{"compound": "InGaZnO₄ with an amorphous structure", "system": "O atom (bonded to 1 Ga and 3 Zn; 3.25 Å from the defect) at interstitial H (charge -1; as a hydroxyl; nearest metals Zn at 2.5 Å, Ga at 2.7 Å, Zn at 2.7 Å, In at 2.8 Å and Zn at 2.8 Å)", "method": "r²SCAN", "remark": "not checked against measurements; a learned potential made the glass; metals trap two of the electrons, and in HSE06 such forms are almost never as stable as charge +1; includes a lasting rearrangement of the glass; without the cell's charged background, about 0.2 eV higher per unit of positive charge; with the core hole its sign may differ", "O 1s binding energy shift in the initial-state approximation, relative to the O mean in the pristine film [eV]": 0.61, "ΔE_B(O 1s, initial state) with respect to the same site in the defect-free cell [eV]": 0.37}